[ωB97M-V/C-PCM//B3LYP-D4] the aqueous cleavage of the Si-O bond of Si(CH3)(OH)2-OSiH3 (a cluster model of a low-k organosilicate) by H2O2 (keeping its O-O bond), 3 further explicit waters, etchant at 1 mol/L, associative path (remark: this method missed its lab check; the change with temperature is unreliable): log10 k (Eyring, per bond, k in s⁻¹, 80 °C, 1 M etchant) = -3.9
[HSE06 on r²SCAN+rVV10 geometries] La-doped polar orthorhombic HfO₂ (Pca2₁) with La on 6.25% of cation sites and charge-compensating vacancies on 1.56% of O sites, clamped to the polar phase's (001) plane at -3% biaxial strain, in its own lowest orientation, one quasi-random Hf30La2O63 cell (remark: not checked against measurements): calculated band gap (counting any defect levels) = 5.2 eV
[r²SCAN on r²SCAN+rVV10 geometries] Ru(0001)-p(2×2)-O (θ = 1/4, hcp sites), reacted WCl6 (split into Cl4W (on O and Ru) and 2 × Cl (on Ru)), coverage 0.99 per nm² (remark: other products may be lower): work function of the adsorbate-covered surface = 5.60 eV
[r²SCAN on HSE06 geometries] m-hafnia, W_Hf-C_O associate, charge -2, spin 1, on the O site with 4 Hf at a mean 2.20 Å, about C1 symmetry, nucleus: C with 1 W at 2.04 Å and 3 Hf at 2.10 to 2.17 Å, part of the defect, 2.04 Å from the atom with the most spin (remark: in a test radical the isotropic part was over 25% off the all-electron value): isotropic ¹³C hyperfine coupling constant = -7.24 MHz, anisotropic ¹³C HFC A_aniso (A∥ = A_iso + 2A_aniso) = -1.77 MHz
[LAK on r²SCAN geometries] amorphous In-Ga-Zn oxide (In:Ga:Zn = 1:3:6), O atom (bonded to 1 Ga and 3 Zn; 3.61 Å from the defect) at an O vacancy with one H 2.9 Å away (charge -1; as H on metal; the missing O was bonded to 1 Ga and 2 Zn; the metals nearest to the vacant site are Ga at 1.5 Å, Zn at 1.7 Å, Zn at 1.8 Å, Zn at 2.7 Å and Ga at 3.3 Å) (remark: such values missed their lab check; a learned potential made the glass; metals trap two of the electrons, and in HSE06 such forms are almost never as stable as charge +1; the sign means little, as η is near 1): C_Q(¹⁷O) = 1.22 MHz
[r²SCAN] α-gallium(III) nitride, Rh_Ga defect, charge +2, atom: Rh with 4 N at 1.92 to 1.95 Å, part of the defect: net Bader charge on Rh in the ground state = 1.15 e
[r²SCAN ΔSCF on r²SCAN+rVV10 geometries] bare non-crystalline Al₂O₃, C atom (bonded to H and 2 C) of intact adsorbed acetylacetone (enol), coverage 0.90 per nm² (remark: one small patch, and a learned potential made the glass; at best metastable, as a reacted form is lower): C 1s BE (vs. E_vac of the adsorbate-free surface, one-point calibration to experiment) = 289.75 eV
[rev-vdW-DF2] the reaction ZrCl4* + AlH2* → AlH2Cl* + ZrCl3* on Al-terminated D023-ZrAl3(110) (remark: this method puts whole depositions too far uphill): reaction energy for separately adsorbed reactants and products = 0.33 eV
[r²SCAN] zirconium (Zr) (P6₃/mmc), one boron atom captured by a single vacancy, B next to 6 Zr (remark: not checked against measurements; a site further from the vacancy may bind it more): binding energy of interstitial boron to the vacancy excluding ZPE (positive for attraction) = -0.03 eV, ZPE-corrected binding energy of interstitial boron to the vacancy (positive for attraction) = -0.03 eV
[r²SCAN+rVV10] bare InP (110) substrate, surface In atom (bonded to 2 P, and to F and N of the adsorbate; 0.5 Å below the adsorbate-free surface's top heavy atom) beside reacted NF3 (split into N (on In and P), 2 × F (on P) and F (on In)), coverage 0.68 per nm² (remark: other products may be lower): d_min(In–P) = 2.53 Å, largest bonded In–P distance = 2.55 Å, substrate–adsorbate bond distance d(In–F) = 1.99 Å, substrate–adsorbate bond distance d(In–N) = 2.43 Å
[HSE06-D3(BJ)//r²SCAN+rVV10 with a ωB97M-V cluster correction] β-Si₃N₄(0001) with a mixed termination of 6.0 NH and 6.0 F per nm², etch step (*N)2(*NH)SiF + HCl(g) → (*N)(*NH)SiClF + *NH (HCl breaking the Si-N back bond (to *N)), 1.50 nm² cell (remark: r2SCAN+rVV10 missed its lab check on barriers; a higher saddle may lie on the way; the saddle covers only a later part of the step; the saddle covers only part of the step): energy barrier for the reverse reaction = 0.07 eV
[RPBE//rev-vdW-DF2] SiH₂CH₃ on tetragonal WSi₂(112), Si-terminated, precovered with CH₃ (4.8 nm⁻²), 1.24 nm² cell (remark: the same calculation in rev-vdW-DF2 missed its lab check on clean surfaces; the surface itself rearranges): formation energy (gas-phase references: CH₄, SiH₄, H₂) = 1.21 eV
[r²SCAN] TaN (P-6m2), Cl trapped at a vacancy of N, Cl next to 6 Ta and 8 N: Cl vibrational energy ħω (lowest of three modes, frozen host lattice) = 55 meV, Cl LVM energy (middle of 3 modes, fixed host) = 55 meV, highest vibrational mode energy ħω of Cl (host atoms fixed) = 56 meV
[DD-RSH-CAM] CuAu-I Ga₀.₅Al₀.₅As, Nb_Al defect, an ordered alloy: lowest stable net charge = 0.00 e
[RPBE//rev-vdW-DF2] SiH₃SiH₂(ads) on I-precovered Mo(321) with an I areal density of 6.3 × 10^14 cm⁻², 1.11 nm² cell (remark: the same calculation in rev-vdW-DF2 missed its lab check on clean surfaces; the layer rearranges into a higher form than its reference, and a lower one may exist; an adsorbate has partly split): formation energy referenced to gas-phase SiH₄ and H₂ = -0.32 eV
[ωB97X-D3(BJ)] gaseous MgCp(OSiMe3)⁺, doublet, rearranged, cation of: (cyclopentadienyl)(trimethylsiloxo)magnesium: Mg–O distance = 1.815 Å